Calculated properties

Compound; Symmetry; Method; Volume [Å³ per atom]
CdGeTe3; R3m; r²SCAN+D4; 27.7
Ba5AgBi3; P63/mcm; r²SCAN+rVV10; 40.2